* Co3Au3Sn2 in P-6m2, +3% biaxial strain in the (0001) plane: GGA-PBEsol density of states within about 0.2 eV of the Fermi level 1.085 states/eV per atom, spin polarisation near the Fermi level -56.79 %, largest spin moment on one atom 1.117 μB, energy relative to the unstrained cell 10.81 meV/atom, mean in-plane stress, positive in tension 3.487 GPa
* wurtzite BP in P6<sub>3</sub>mc: PET-MAD-S 1.6 (machine-learned potential) bulk modulus 168 GPa [measured: BP (F-43m): bulk modulus = 173 GPa]
* hexagonal SrKCO<sub>3</sub>F in P-6m2, +2% biaxial strain parallel to (0001), zero out-of-plane strain: GGA-PBEsol electron effective mass 0.59 m_e
* rock-salt MgO: LDA hole mass (harmonic mean over directions) 0.860 m_e